Compound  Space group  System  Theory  Remark  ¹⁷O A-tensor eigenvalue of smallest magnitude [MHz]  ¹⁷O principal hyperfine coupling constant (middle by magnitude) [MHz]  Principal component of A(¹⁷O) with the largest absolute value [MHz]  Core correction A_1c to the ¹⁷O Fermi-contact hyperfine coupling [MHz]
polar orthorhombic HfO2  Pca2_1  C substituting for O (C_O), charge -1, spin 1/2, on the O site with 4 Hf at a mean 2.18 Å, about C1 symmetry, nucleus: O with 3 Hf at 2.02 to 2.16 Å, 2.84 Å from the atom with the most spin  HSE  the electron may be partly the host's own  -3.67  -3.79  -11.2  1.81
α-quartz SiO2  -  B-P pair (B_Si–P_Si), charge +1, spin 1/2, about C1 symmetry, nucleus: O with 1 B at 1.46 Å and 1 Si at 1.67 Å, 2.17 Å from the atom with the most spin  HSE  -  17.2  17.4  -197  59.7